LAK on r2SCAN geometries run on InAlP2 (P-4m2) with a substitutional Be concentration of 3.4×10²⁰/cm³ (3.12% of Al lattice sites), ordered alloy, periodic array of neutral dopants, at the undoped r2SCAN lattice, no spin-orbit coupling (remark: not checked against measurements) finished: EC at 0.21 of ΓZ minus E_CBM (undoped host) = 0.137 eV, Δ(E_valley − E_CBM) on doping for the conduction valley at fraction 0.21 from Γ toward Z = -0.006 eV, R-valley energy referenced to the CBM in the undoped host = 0.323 eV, doping-induced change in the separation of the R conduction valley from the CB minimum = -0.018 eV